{"compound": "rutile SnO2", "space_group": "P42/mnm, no. 136", "system": "phosphorus incorporated on the tin sublattice (P(Sn))", "method": "DD-RSH-CAM + a hydrogenic model with r2SCAN's band mass", "remark": "the host's gap may be too wide; this method missed its lab check", "(+/0) CTL above the VBM [eV]": 4.12, "(+/0) CTL below the CBM [eV]": 0.03}
{"compound": "alpha-Al2O3", "space_group": "R-3c", "system": "S on O's site, net spin 1 μB at charge +1 and 0 μB at charge 0", "method": "r²SCAN", "remark": "one charge is never the lowest (negative U); this method missed its lab check", "(+/0) CTL above the VBM [eV]": 1.10, "(+/0) CTL below the CBM [eV]": 6.05}
{"compound": "monoclinic O3 W1", "space_group": "P21/c, no. 14", "system": "gallium incorporated on the tungsten sublattice (Ga(W))", "method": "r2SCAN with HSE06 band edges", "remark": "a charge may not be stable; the host's gap is unsure; the carriers probably lie mostly on the host's atoms", "(2+/+) CTL above the VBM [eV]": 1.31, "(2+/+) CTL below the CBM [eV]": 1.80, "(+/0) CTL above the VBM [eV]": 1.40, "(+/0) CTL below the CBM [eV]": 1.71}
{"compound": "wurtzite AlN", "space_group": "P63mc, no. 186", "system": "nitrogen-on-aluminum antisite defect (N(Al)), M_tot = 0 μ_B at q = +2, M_tot = 1 μ_B at q = +1", "method": "HSE", "(2+/+) CTL above the VBM [eV]": 1.31, "(2+/+) CTL below the CBM [eV]": 4.29}
{"compound": "monoclinic Ga1 In1 O4 Zn1", "space_group": "P2/m, no. 10", "system": "platinum incorporated on the gallium sublattice (Pt(Ga)), ordered cation sublattice, most stable configuration taken separately for each charge state", "method": "r²SCAN", "remark": "not checked against measurements", "(+/0) CTL above the VBM [eV]": 0.54, "pressure coefficient of the (+1/0) transition level relative to the valence band maximum [meV/GPa]": -8, "d(EC − ET)/dp, +1/0 level [meV/GPa]": 28}
{"compound": "a vacancy of W in free-standing monolayer WSe2 (2H) under 4% biaxial tension", "method": "r2SCAN+rVV10 + SOC", "remark": "such values missed their lab check", "(+/0) CTL above the VBM [eV]": -0.30, "(+/0) CTL below the CBM [eV]": 1.26, "Fermi-level position of the +1/0 charge-state transition, with the vacuum level as zero [eV]": -5.56, "(0/−) CTL above the VBM [eV]": 0.65, "(0/−) CTL below the CBM [eV]": 0.32, "Fermi-level position of the 0/-1 charge-state transition, with the vacuum level as zero [eV]": -4.62}
{"compound": "wurtzite GaN", "space_group": "P63mc", "system": "interstitial W, in its lowest form at each charge", "method": "HSE", "remark": "not checked against measurements", "(3+/2+) CTL above the VBM [eV]": 1.68, "pressure coefficient of the (+3/+2) transition level relative to the valence band maximum [meV/GPa]": 11, "d(EC − ET)/dp, +3/+2 level [meV/GPa]": 27}
{"compound": "cubic CdS", "space_group": "F-43m, no. 216", "system": "interstitial nitrogen (N(i))", "method": "HSE", "remark": "a lower state may be missing; this method missed its lab check", "(+/0) CTL above the VBM [eV]": 1.42, "(+/0) CTL below the CBM [eV]": 0.69}
{"compound": "tetragonal BaTiO3", "space_group": "P4mm, no. 99", "system": "ruthenium incorporated on the barium sublattice (Ru(Ba))", "method": "r2SCAN with HSE06 band edges", "remark": "the perfect host is probably unstable at 0 K; less sure for a partly filled d or f shell; a charge may not be stable; an unsure finite-size correction; the carriers may be the host's own; the host's gap is unsure", "(6+/4+) CTL above the VBM [eV]": 0.23, "(6+/4+) CTL below the CBM [eV]": 3.07}
{"compound": "GaAl7N8", "space_group": "Cm", "system": "B on Al's site, an ordered alloy, on the 4b site with 4 N neighbours at a mean 1.89 Å", "method": "DD-RSH-CAM", "(2+/0) CTL above the VBM [eV]": 0.61, "(2+/0) CTL below the CBM [eV]": 5.38}
{"compound": "ferroelectric LiNbO3", "system": "interstitial molybdenum (Mo(i))", "method": "HSE", "remark": "a lower state may be missing; less sure for a partly filled d or f shell; the host's gap is unsure; this method missed its lab check", "(2+/0) CTL above the VBM [eV]": 4.22, "(2+/0) CTL below the CBM [eV]": 1.01}
{"compound": "C interstitial within a freestanding 2H-MoSe2 monolayer", "method": "dielectric-dependent range-separated hybrid r2SCAN", "remark": "such values missed their lab check", "(2+/+) CTL above the VBM [eV]": -0.09, "(2+/+) CTL below the CBM [eV]": 2.52, "Fermi-level position of the +2/+1 charge-state transition, with the vacuum level as zero [eV]": -6.07}
{"compound": "ferroelectric orthorhombic HfO2", "system": "ruthenium incorporated on the hafnium sublattice (Ru(Hf))", "method": "HSE", "remark": "less sure for a partly filled d or f shell; the host's gap may be too narrow", "(2+/+) CTL above the VBM [eV]": 0.64, "(2+/+) CTL below the CBM [eV]": 5.44, "(+/0) CTL above the VBM [eV]": 1.87, "(+/0) CTL below the CBM [eV]": 4.20, "(0/−) CTL above the VBM [eV]": 2.71, "(0/−) CTL below the CBM [eV]": 3.36}
{"compound": "an adatom of Au on free-standing monolayer 1T-ZrS2", "method": "dielectric-dependent range-separated hybrid r2SCAN", "remark": "depends on the cell's size; such values missed their lab check", "(0/−) CTL above the VBM [eV]": 2.45, "(0/−) CTL below the CBM [eV]": 0.41, "Fermi-level position of the 0/-1 charge-state transition, with the vacuum level as zero [eV]": -5.06}
{"compound": "rutile GeO2", "system": "missing oxygen atom (v(O)), most stable geometry for each charge state", "method": "r²SCAN", "remark": "not checked against measurements", "(2+/0) CTL above the VBM [eV]": 1.65, "pressure coefficient of the (+2/0) transition level relative to the valence band maximum [meV/GPa]": -3, "d(EC − ET)/dp, +2/0 level [meV/GPa]": 55}
{"compound": "C-type Y2O3", "system": "zirconium incorporated on the yttrium sublattice (Zr(Y)), most stable geometry for each charge state", "method": "HSE", "remark": "its two charges lie on unlike sites or axes; not checked against measurements", "(0/−) CTL above the VBM [eV]": 5.35, "pressure coefficient of the (0/-1) transition level relative to the valence band maximum [meV/GPa]": 31, "d(EC − ET)/dp, 0/-1 level [meV/GPa]": -2}
{"compound": "alpha-quartz SiO2", "space_group": "P3221, no. 154", "system": "niobium incorporated on the silicon sublattice (Nb(Si)), M_tot = 2 μ_B at q = -1, M_tot = 1 μ_B at q = -2", "method": "DD-r2SCAN", "(−/2−) CTL above the VBM [eV]": 9.51, "(−/2−) CTL below the CBM [eV]": 1.07}
{"compound": "orthorhombic N2 O1 Si2", "space_group": "Cmc21, no. 36", "system": "fluorine incorporated on the oxygen sublattice (F(O)), most stable geometry for each charge state", "method": "DD-r2SCAN", "remark": "not checked against measurements", "(+/−) CTL above the VBM [eV]": 4.85, "pressure coefficient of the (+1/-1) transition level relative to the valence band maximum [meV/GPa]": -7, "d(EC − ET)/dp, +1/-1 level [meV/GPa]": 70}
{"compound": "O interstitial in amorphous In-Ga-Zn-O (In:Ga:Zn = 1:4:1)", "system": "site geometry at q = 0: peroxide, O(1)–Ga 1.96 Å, O(1)–In 2.28 Å, O(2)–Ga 1.97, 2.11 Å", "method": "HSE", "remark": "a learned potential made the glass; not checked against measurements, and a related check on crystals missed; one site in one model", "(0/2−) CTL above the VBM [eV]": 1.85}
{"compound": "tetragonal ZrO2", "system": "interstitial copper (Cu(i))", "method": "r2SCAN with HSE06 band edges", "remark": "a lower state may be missing; less sure for a partly filled d or f shell; the host's gap may be too narrow", "(3+/2+) CTL above the VBM [eV]": 1.45, "(3+/2+) CTL below the CBM [eV]": 4.26, "(2+/+) CTL above the VBM [eV]": 2.23, "(2+/+) CTL below the CBM [eV]": 3.48, "(+/−) CTL above the VBM [eV]": 5.02, "(+/−) CTL below the CBM [eV]": 0.68}
{"compound": "orthorhombic Hf1 O4 Zr1", "space_group": "Cmmm, no. 65", "system": "arsenic incorporated on the zirconium sublattice (As(Zr))", "method": "r2SCAN with HSE06 band edges", "remark": "the host's gap may be too narrow; this method missed its lab check", "(+/−) CTL above the VBM [eV]": 2.70, "(+/−) CTL below the CBM [eV]": 2.60}
{"compound": "C_S in free-standing monolayer 1T-HfS2", "method": "r2SCAN+rVV10 + SOC", "remark": "one charge is never the lowest in HSE06 (negative U); such values missed their lab check", "(−/2−) CTL above the VBM [eV]": 0.92, "(−/2−) CTL below the CBM [eV]": 0.64, "Fermi-level position of the -1/-2 charge-state transition, with the vacuum level as zero [eV]": -5.72}
{"compound": "rhombohedral Bi2Te3", "space_group": "R-3m, no. 166", "system": "arsenic incorporated on the tellurium sublattice (As(Te)), 6c site, 3 Bi and 2 Te neighbors at an average distance of 3.36 Å", "method": "r2SCAN+rVV10 with HSE06 band edges + a hydrogenic model with r2SCAN's band mass", "remark": "spin-orbit coupling matters here, and is left out; this method missed its lab check", "(0/−) CTL above the VBM [eV]": 0.00, "(0/−) CTL below the CBM [eV]": 0.84}
{"compound": "B-Nb2O5", "space_group": "C2/c", "system": "As on O's site, on the 8f site with 2 Nb neighbours at a mean 1.94 Å", "method": "r2SCAN with HSE06 band edges", "remark": "the host's gap is unsure; this method missed its lab check", "(3+/−) CTL above the VBM [eV]": 3.52, "(3+/−) CTL below the CBM [eV]": 0.54}